Calculated properties

| Formula | Space group | Case | Method | Result |
|---|---|---|---|---|
| Sr4Ag | Fdd2, No. 43 | (010) surface plane, t_film = 11.3 Å | DFT-PBEsol | mean nearest-neighbour (NN) spacing 3.168 Å; slab thickness d between the centres of the outermost atoms 9.438 Å; shortest nearest-neighbor distance 3.065 Å |
| SrMgZn2Ge2 | - | (11-20) slab, approximately 9 Å thick, indexed in the ordered unit cell, with Ag on the outermost Zn sites | DFT-PBEsol | mean nearest-neighbour (NN) spacing 2.676 Å; thickness d from the bottommost to the topmost atom 6.732 Å; distance from a substituent to the closest unsubstituted atom of the slab 2.580 Å |
| ZrIn2Al | I4/mmm, No. 139 | (100) surface plane, t_film = 8.2 Å | DFT-r2SCAN | mean nearest-neighbour (NN) spacing 2.937 Å; slab thickness d between the centres of the outermost atoms 6.585 Å; shortest nearest-neighbor distance 2.841 Å |
| TaNbMo2 | Cmm2, No. 35 | (010) surface plane, t_film = 9.2 Å | DFT-r2SCAN | mean nearest-neighbour (NN) spacing 2.719 Å; slab thickness d between the centres of the outermost atoms 6.947 Å; shortest nearest-neighbor distance 2.687 Å |
| Co3NiAl3 | R3m | (11-20) surface, 5.3 Å film | DFT-PBEsol | mean nearest-neighbour (NN) spacing 2.356 Å; slab thickness d between the centres of the outermost atoms 4.457 Å; shortest nearest-neighbor distance 2.296 Å |
| SrSnF6 | Fm-3m | (001) surface, 8.7 Å film | DFT-HSE06 | mean nearest-neighbour (NN) spacing 2.014 Å; slab thickness d between the centres of the outermost atoms 8.471 Å; shortest nearest-neighbor distance 1.901 Å |
| YScIn2N4 | P4mm, No. 99 | (110) surface plane, t_film = 9.4 Å | DFT-HSE06 | mean nearest-neighbour (NN) spacing 2.244 Å; slab thickness d between the centres of the outermost atoms 7.197 Å; shortest nearest-neighbor distance 2.152 Å |
| ScNi2Al | Fm-3m, No. 225 | (110) surface plane, t_film = 6.3 Å | DFT-r2SCAN | mean nearest-neighbour (NN) spacing 2.503 Å; slab thickness d between the centres of the outermost atoms 4.522 Å; shortest nearest-neighbor distance 2.408 Å |